First-principles data

amorphous In-Ga oxide (In:Ga = 3:1), O atom (neighbours Ga at 1.97 Å (which has 5 O), Ga at 2.05 Å (6 O), In at 2.33 Å (6 O), In at 2.33 Å (6 O)), defect-free, quenched sample 6; r2SCAN ΔSCF (remark: not checked against measurements; a learned potential made the glass); core-level O 1s binding-energy shift (relative to its element's mean in the defect-free film): -0.43 eV
aluminum nitride (AlN), Ru substituting for Al, charge 0, spin 1/2, about C1 symmetry, nucleus: Al with 4 N at 1.84 to 1.89 Å, 3.21 Å from the atom with the most spin; PBEsol on HSE06 geometries (remark: the isotropic part lacks core polarization); isotropic ²⁷Al hyperfine coupling a: 24.0 MHz; axial ²⁷Al hyperfine coupling b (A∥ = a + 2b): 1.61 MHz
the aqueous cleavage of the Si-O bond of Si(OH)3-OH by HF, 6 further explicit waters, etchant at 1 mol/L, associative path; ωB97M-V/SMD//B3LYP-D4 (remark: this method missed its lab check; in ωB97M-V/SMD it lies below a neighboring minimum, so is no barrier from that side); Gibbs energy of the second transition state relative to the separated reactants (H transfer, 25 °C): 29.2 kJ/mol
amorphous In-Ga-Zn oxide (In:Ga:Zn = 2:1:2), Zn atom (bonded to 4 O; 2.90 Å from the defect) at an O vacancy holding one H (charge +1; as H on metal; the missing O was bonded to 2 In and 1 Zn; nearest metals In at 2.0 Å, Zn at 2.1 Å, In at 2.1 Å, Zn at 2.9 Å and Ga at 3.6 Å); DFT (r2SCAN) (remark: not checked against measurements; a learned potential made the glass; without the cell's charged background, about 0.2 eV higher per unit of positive charge; with the core hole its sign may differ); initial-state Zn 1s binding-energy shift (relative to its element's mean in the defect-free film): 0.19 eV; initial-state Zn 1s binding-energy shift (relative to the same atom without the defect): 0.21 eV